{"compound": "atomic H adsorbed on Si-terminated tetragonal WSi2(112) precovered with 9.6 CO per nm²", "system": "1.24 nm² cell", "method": "rev-vdW-DF2", "remark": "the surface itself rearranges; the layer rearranges into a lower form than its reference; the search may have missed a lower arrangement of the layer; may include a further rebuilding of the surface; the layer is metastable", "d_min(H–Si), adsorbate H to surface Si [Å]": 1.49}